Calculated properties

## PbF2⁺ + F + 2e⁻ channel in electron ionization of gaseous PbF3
ωB97M-V//ωB97X-D3(BJ) results
remark: not checked against measurements
E_th (thermochemical, 0 K): 12.88 eV